Calculated properties

PET-OMat-S (machine-learned potential) predicts that orthorhombic Pt<sub>2</sub>NbSi<sub>3</sub> (Pmc2<sub>1</sub>) (remark: without LO-TO splitting) has a highest optical phonon frequency at Γ of 391 cm-1.
DFT (PBE) gives cubic perovskite GeTiO<sub>3</sub> (remark: without LO-TO splitting) a highest optical phonon frequency at Γ of 543 cm-1.
revPBE predicts that tetragonal HgCd<sub>2</sub>Te<sub>3</sub> (I-4m2) (remark: without LO-TO splitting) has a highest optical phonon frequency at Γ of 135 cm-1.
PET-MAD-S 1.6 (machine-learned potential) gives monoclinic HfSi<sub>3</sub>C<sub>2</sub>Ge<sub>2</sub> (Cm) (remark: without LO-TO splitting) a highest optical phonon frequency at Γ of 885 cm-1.
PET-MAD-S 1.6 (machine-learned potential) gives a 2D slab of SnS<sub>2</sub> (remark: without LO-TO splitting) a highest optical phonon frequency at Γ of 367 cm-1.
PET-MAD-S 1.6 (machine-learned potential) predicts that cubic BaBF<sub>4</sub>I (F-43m) (remark: without LO-TO splitting) has a highest optical phonon frequency at Γ of 1007 cm-1.
DFT (PBE) gives CrSb (P63/mmc) (on the lattice of TiSb) (remark: without LO-TO splitting) a highest optical phonon frequency at Γ of 208 cm-1.
CHGNet 0.3.0 (machine-learned potential) predicts that rhombohedral Al<sub>2</sub>AsSb (R3m) ((11-20) biaxial strain, ε<sub>∥</sub> = +2%, ε<sub>⊥</sub> = 0) (remark: without LO-TO splitting) has a highest optical phonon frequency at Γ of 243 cm-1.
DFT-LDA predicts that CuAl (P-6m2) (-2.25% uniaxial strain along [0001], other dimensions held) (remark: without LO-TO splitting) has a highest optical phonon frequency at Γ of 345 cm-1.
DFT (PBEsol) gives Cs2O6IBr (Cm) (remark: without LO-TO splitting) a highest optical phonon frequency at Γ of 784 cm-1.
PET-MAD-S 1.6 (machine-learned potential) predicts that cubic NbSrO<sub>3</sub> (Pm-3m) (at a pressure of 20 GPa) (remark: without LO-TO splitting) has a highest optical phonon frequency at Γ of 799 cm-1.
SevenNet-l3i5 (machine-learned potential) predicts that trigonal VZrN<sub>2</sub> (P-3m1) ((0001)-plane biaxial strain: -4.5%) (remark: without LO-TO splitting) has a highest optical phonon frequency at Γ of 550 cm-1.